{"formula": "bare Ta(110)", "case": "surface Ta atom (bonded to 10 Ta, and to In of the adsorbate; level with the adsorbate-free surface's top heavy atom; one of 3 alike) beside reacted InMe3 (split into CH3In (on Ta) and 2 × CH3 (on Ta)), coverage 0.81 per nm²", "xc": "r²SCAN on r²SCAN+rVV10 geometries", "remark": "other products may be lower", "Bader charge of Ta (ground state) [e]": -0.09, "Bader charge of Ta (with the core hole, counting its charge) [e]": -0.84, "range of the initial-state Ta 4f7/2 shifts over the like atoms (highest less lowest) [eV]": 0.10}